Computed values

crystal; space group; system; functional; remark; result
tetragonal PbTiO₃; -; Ta incorporated on the Pb sublattice, each chemical potential set to the energy per atom of the pure element; rev-vdW-DF2 with HSE06 band edges; not checked against measurements; "formation energy ΔEf with the Fermi level at the center of the bandgap -2.73 eV; lowest-formation-energy charge state at midgap 3 e"
monoclinic HfO₂; -; Ni interstitial defect, each chemical potential set to the energy per atom of the pure element; r²SCAN with HSE06 band edges; "a lower state may be missing; not checked against measurements"; "formation energy ΔEf with the Fermi level at the center of the bandgap 2.12 eV; lowest-formation-energy charge state at midgap 1 e"
3C-SiC; #216; Ru incorporated on the C sublattice, each chemical potential set to the energy per atom of the pure element; r²SCAN with HSE06 band edges; "not converged with the cell's size; not checked against measurements"; "formation energy ΔEf with the Fermi level at the center of the bandgap 5.07 eV; lowest-formation-energy charge state at midgap 0.00 e"
monoclinic ZrO₂; #14; Cr incorporated on the Zr sublattice, each chemical potential set to the energy per atom of the pure element; rev-vdW-DF2 with HSE06 band edges; not checked against measurements; "formation energy ΔEf with the Fermi level at the center of the bandgap 5.65 eV; lowest-formation-energy charge state at midgap -1 e"
Si2ON2; Cmc21; interstitial K, with the pure elements as reservoirs; HSE06 hybrid DFT; "a lower state may be missing; not checked against measurements"; "formation energy ΔEf with the Fermi level at the center of the bandgap 0.45 eV; lowest-formation-energy charge state at midgap 1 e; formation energy at the VBM for charge state +1 -2.85 eV"
cristobalite-like GeSe₂; #122; Si incorporated on the Ge sublattice, each chemical potential set to the energy per atom of the pure element; HSE06 hybrid DFT; not checked against measurements; "formation energy ΔEf with the Fermi level at the center of the bandgap -0.62 eV; lowest-formation-energy charge state at midgap 0.00 e; formation energy at the VBM for charge state 0 -0.62 eV"
wurtzite BeO; -; Li interstitial defect, each chemical potential set to the energy per atom of the pure element; r²SCAN with HSE06 band edges; "a lower state may be missing; not checked against measurements"; "formation energy ΔEf with the Fermi level at the center of the bandgap 2.10 eV; lowest-formation-energy charge state at midgap 1 e"
3R-MoS2; R3m; La on Mo's site, with the pure elements as reservoirs; HSE06 hybrid DFT; "a hybrid suits this metal reservoir poorly; not checked against measurements"; "formation energy ΔEf with the Fermi level at the center of the bandgap 2.09 eV; lowest-formation-energy charge state at midgap -2 e; formation energy at the VBM for charge state -2 3.42 eV; formation energy at the VBM for charge state -3 4.50 eV"
triclinic HfZrO₄; #2; As incorporated on the Zr sublattice, ordered alloy, chemical potentials referenced to the elemental phases; HSE06 hybrid DFT; "a hybrid suits this metal reservoir poorly; not checked against measurements"; "formation energy ΔEf with the Fermi level at the center of the bandgap 8.15 eV; lowest-formation-energy charge state at midgap -1 e; formation energy at the VBM for charge state +1 6.21 eV; formation energy at the VBM for charge state -1 10.87 eV"
diamond-cubic Ge; #227; Pt interstitial defect, each chemical potential set to the energy per atom of the pure element; HSE06 hybrid DFT; "an unsure finite-size correction; a lower state may be missing; a hybrid suits this metal reservoir poorly; not checked against measurements"; "formation energy ΔEf with the Fermi level at the center of the bandgap 1.46 eV; lowest-formation-energy charge state at midgap 0.00 e; formation energy at the VBM for charge state 0 1.46 eV"
YAl3N4; Cm; C on Al's site, an ordered alloy, on the 2a site with 4 N neighbours at a mean 1.96 Å, with the pure elements as reservoirs; HSE06 hybrid DFT; not checked against measurements; "formation energy ΔEf with the Fermi level at the center of the bandgap 4.74 eV; lowest-formation-energy charge state at midgap 1 e; formation energy at the VBM for charge state +1 2.87 eV; formation energy at the VBM for charge state -1 8.08 eV"
B-Ta₂O₅; #15; Ge incorporated on the Ta sublattice, each chemical potential set to the energy per atom of the pure element; HSE06 hybrid DFT; "a hybrid suits this metal reservoir poorly; not checked against measurements"; "formation energy ΔEf with the Fermi level at the center of the bandgap 5.91 eV; lowest-formation-energy charge state at midgap -1 e; formation energy at the VBM for charge state -1 8.29 eV"
alpha-Ga₂O₃; -; N incorporated on the O sublattice, each chemical potential set to the energy per atom of the pure element; r²SCAN with HSE06 band edges; not checked against measurements; "formation energy ΔEf with the Fermi level at the center of the bandgap 4.97 eV; lowest-formation-energy charge state at midgap -1 e"
wurtzite AlN; -; Ag interstitial defect, each chemical potential set to the energy per atom of the pure element; HSE06 hybrid DFT; "a lower state may be missing; not checked against measurements"; "formation energy ΔEf with the Fermi level at the center of the bandgap 7.67 eV; lowest-formation-energy charge state at midgap 1 e; formation energy at the VBM for charge state +2 4.53 eV; formation energy at the VBM for charge state +1 4.87 eV; formation energy at the VBM for charge state -1 14.76 eV"
zinc-blende GaP; F-43m; interstitial Mg, with the pure elements as reservoirs; r²SCAN with HSE06 band edges; "a lower state may be missing; not checked against measurements"; "formation energy ΔEf with the Fermi level at the center of the bandgap 1.94 eV; lowest-formation-energy charge state at midgap 2 e"
monoclinic InAl₇N₈; #8; Ga incorporated on the In sublattice, ordered alloy, chemical potentials referenced to the elemental phases; rev-vdW-DF2 with HSE06 band edges; not checked against measurements; "formation energy ΔEf with the Fermi level at the center of the bandgap -1.95 eV; lowest-formation-energy charge state at midgap 0.00 e"
Ge4Se3S; P-1; interstitial B, an ordered alloy, with the pure elements as reservoirs; HSE06 hybrid DFT; "a lower state may be missing; not checked against measurements"; "formation energy ΔEf with the Fermi level at the center of the bandgap 2.02 eV; lowest-formation-energy charge state at midgap 1 e; formation energy at the VBM for charge state +3 0.59 eV; formation energy at the VBM for charge state +1 1.28 eV; formation energy at the VBM for charge state -2 4.09 eV; formation energy at the VBM for charge state -3 5.14 eV"
trigonal Te; -; substitutional F, each chemical potential set to the energy per atom of the pure element; r²SCAN+rVV10 with HSE06 band edges; "an unsure finite-size correction; not checked against measurements"; "formation energy ΔEf with the Fermi level at the center of the bandgap -1.61 eV; lowest-formation-energy charge state at midgap -1 e"
wurtzite CdSe; -; Co interstitial defect, each chemical potential set to the energy per atom of the pure element; rev-vdW-DF2 with HSE06 band edges; "a lower state may be missing; not checked against measurements"; "formation energy ΔEf with the Fermi level at the center of the bandgap 1.91 eV; lowest-formation-energy charge state at midgap 1 e"
α-AlF₃; #167; Ru interstitial defect, each chemical potential set to the energy per atom of the pure element; rev-vdW-DF2 with HSE06 band edges; "a lower state may be missing; not checked against measurements"; "formation energy ΔEf with the Fermi level at the center of the bandgap 7.32 eV; lowest-formation-energy charge state at midgap 1 e"
cubic perovskite SrTiO₃; -; Ru incorporated on the Ti sublattice, each chemical potential set to the energy per atom of the pure element; r²SCAN with HSE06 band edges; not checked against measurements; "formation energy ΔEf with the Fermi level at the center of the bandgap 6.43 eV; lowest-formation-energy charge state at midgap 1 e"
zinc-blende AlAs; F-43m; Be on Al's site, with the pure elements as reservoirs; rev-vdW-DF2 with HSE06 band edges; not checked against measurements; "formation energy ΔEf with the Fermi level at the center of the bandgap 0.74 eV; lowest-formation-energy charge state at midgap -1 e"